crystal & symmetry & system & theory & result \\
\hline
Ta4CN & P-3m1 & partner: Cu(111) & r2SCAN+rVV10 & DFT (r2SCAN+rVV10) work of adhesion to the copper (111) surface 4.51 J/m^2 \\
orthorhombic Ca2Pt5Be4 & Fmmm, orthorhombic & - & r2SCAN+rVV10 & DFT (r2SCAN+rVV10) work of adhesion to the copper (111) surface 3.03 J/m^2; wetting ratio Wad/2γ with Cu(111) (r²SCAN+rVV10) 0.81 \\
trigonal V4CN & P-3m1, trigonal & partner: Cu(111) & r2SCAN+rVV10 & DFT (r2SCAN+rVV10) work of adhesion to the copper (111) surface 4.23 J/m^2; wetting ratio Wad/2γ with Cu(111) (r²SCAN+rVV10) 1.14 \\
Tb3Zn2Ga & P-3m1 & - & r2SCAN+rVV10 & DFT (r2SCAN+rVV10) work of adhesion to the copper (111) surface 2.91 J/m^2; wetting ratio Wad/2γ with Cu(111) (r²SCAN+rVV10) 0.78 \\
hexagonal Hf4Ta2AlC5 & P63/mmc, hexagonal & partner: Cu(111) & r2SCAN+rVV10 & DFT (r2SCAN+rVV10) work of adhesion to the copper (111) surface 4.62 J/m^2 \\
Ta8CoSi3 & Cmme & partner: Cu(111), face: (0 1 0) & r2SCAN+rVV10 & DFT (r2SCAN+rVV10) work of adhesion to the copper (111) surface 4.64 J/m^2; wetting ratio Wad/2γ with Cu(111) (r²SCAN+rVV10) 1.25 \\
orthorhombic TaCoSi & Pnma, orthorhombic & partner: Cu(111) & r2SCAN+rVV10 & DFT (r2SCAN+rVV10) work of adhesion to the copper (111) surface 3.78 J/m^2 \\
IrPtBe2 & Fm-3m & partner: Cu(111) & r2SCAN+rVV10 & DFT (r2SCAN+rVV10) work of adhesion to the copper (111) surface 3.49 J/m^2 \\